[rev-vdW-DF2] β-Si3N4(0001) with 6.0 NH2 and 6.0 NH per nm², band of the Mo-N stretch of N bonded to two C and Mo (mixed with the skeletal bend at C bonded to three C and N; the lower in wavenumber of 2 such; one mode per cell) at the reacting site after the step N-H* + Mo(NtBu)2(NMe2)2 → N-Mo(NtBu)2(NMe2)* + HNMe2, 1.5 nm² cell (remark: not checked against measurements; the product may have lower forms; less sure, as it couples to atoms that were held): infrared intensity (per cell, field normal to the surface) = 2.2 km/mol